formula  space group  theory  mean distance from Mg to its 8 nearest neighbours [Å]
Ir8Mg5CdSi2 (iridium magnesium cadmium silicide)  Amm2  DFT (r2SCAN)  2.661